DFT results

PBEsol gives trigonal Al3As3InSb (P3m1, No. 156) a lowest optical phonon at the zone centre (negative if imaginary) of 40.07 cm⁻¹.

PBEsol gives orthorhombic LuN2OTa (Pmc2_1, No. 26) a lowest optical phonon at the zone centre (negative if imaginary) of 73.30 cm⁻¹, a mean electronic relative permittivity of 8.781 and a long-wavelength refractive index (mean over directions) of 2.963.

PBEsol gives rhombohedral Cd3HgS2Se2 (R3m, No. 160) a lowest optical phonon at the zone centre (negative if imaginary) of 23.92 cm⁻¹.

PET-OMat-S (machine-learned potential) predicts that HfIn2Zn (I-4m2) has a lowest optical phonon at the zone centre (negative if imaginary) of 47.71 cm⁻¹.

SevenNet-l3i5 (machine-learned potential) gives monoclinic InLaRb2S4 (P2/m, No. 10) a lowest optical phonon at the zone centre (negative if imaginary) of 50.12 cm⁻¹.

HSE06 gives cubic InNY3 (Pm-3m, No. 221) (keeping the Sc3InN lattice) a lowest optical phonon at the zone centre (negative if imaginary) of 163.7 cm⁻¹.

PBEsol gives rhombohedral B2PSb (R3m, No. 160) a lowest optical phonon at the zone centre (negative if imaginary) of 81.97 cm⁻¹.

PET-MAD-S 1.6 (machine-learned potential) predicts that tetragonal Cu2Ti (P4/nmm, No. 129) has a lowest optical phonon at the zone centre (negative if imaginary) of 124.4 cm⁻¹.